Crystal  System  Theory  Remark  Mo 3d5/2 XPS peak position on a Fermi-referenced binding-energy scale calibrated with one measured line [eV]  Mo 3d5/2 binding energy shift relative to the substrate peak [eV]
pristine molybdenum (110) substrate  surface Mo atom (bonded to 10 Mo, and to C of the adsorbate; 0.1 Å above the adsorbate-free surface's top heavy atom) beside intact adsorbed 1,3-dimethylimidazol-2-ylidene, coverage 0.89 × 10¹⁴ cm⁻²  PBEsol ΔSCF on r2SCAN+rVV10 geometries  its lab check passed, but had no case like this  227.70  -0.20